r2SCAN predicts that NaLiCdTiO$_4$ (I$\bar{4}$, no. 82) (-3% biaxial strain in the (001) plane) (remark: without LO-TO splitting) has a highest phonon wavenumber at q = 0 (without LO–TO splitting) of 742 cm^-1.
Experimentally, CdTe (F-43m) has a band gap of 1.45 eV (bulk). HSE06 predicts that cinnabar-type CdTe has a theoretical lowest direct band-gap energy E$_{dir}$ of 1.042 eV.
Stillinger-Weber (force field) gives Hg3ZnSeSTe2 (Amm2) a transverse acoustic velocity v$_T$ in polycrystalline form of 1.567 km/s and an elastic-constant Debye temperature T$_D$ of 171.6 K.
PET-OMAD-S (machine-learned potential) gives NbAg$_4$ (I4/m, no. 87) (-3% biaxial strain in the (001) plane, other dimensions held) (remark: without LO-TO splitting) a highest phonon wavenumber at q = 0 (without LO–TO splitting) of 214 cm^-1.